Simulation summary

crystal & space group & theory & volume [Å³/atom] \\
\hline
PtNb2Te6 & C2/m & r²SCAN+D3(BJ) & 26.4 \\